We ran r2SCAN-D4//ωB97X-D3(BJ) on the gas-phase ion-pair formation e⁻ + SiH3(OH) → SiH2(OH)⁺ + H⁻ + e⁻ (remark: not checked against measurements) and found that its thermochemical threshold at 0 K is 10.52 eV.

When the gas-phase dissociative ionization e⁻ + Ni(dmap) → Ni + dmap⁺ (rearranged) + 2 e⁻ (dmap: 1-dimethylamino-2-propoxo) is calculated with ωB97M-V//ωB97X-D3(BJ) (remark: not checked against measurements; the double hybrid and the other functionals disagree), the thermochemical threshold at 0 K is 8.52 eV.